Calculated properties

α-cristobalite SiO2(101) slab with single (Q3) silanols at a coverage of 4.9 nm⁻², C atom (in C16H41N4Nb; bonded to 2 H, N and C; C-N 1.50 Å, C-C 1.51 Å) of reacted Nb(NtBu)(NEt2)3 (turned into C16H41N4Nb (with H2 from the slab, on O)), areal coverage of 0.61 per square nanometer
functional: HSE06 ΔSCF on r²SCAN+rVV10 geometries
remark: its lab check passed, but had no case like this; other products may be lower
core-level C 1s binding energy (from the vacuum level of the adsorbate-free surface, calibrated to one measured line): 290.91 eV